Computed values

## Mg at the Σ5 (001) twist grain boundary in fcc Cu, substituting for Cu, 3.13 solute atoms per nm²
r2SCAN results
minimum Mg-Cu internuclear distance: 2.69 Å
QTAIM (Bader) atomic charge of the Mg solute: 1.59 e
grain boundary expansion relative to the clean boundary, measured along the boundary normal: 0.14 Å